DFT results

[RPBE at r2SCAN's lattice] gallium arsenide GaAs, silicon-on-gallium substitution adjacent to a vacancy on the gallium sublattice, charge 0, Cs symmetry, local vibrational mode: the 2nd highest of 3 (remark: the ground state's spin is unsure): ω_harm (64-site cell, 1 k-point) = 364 cm-1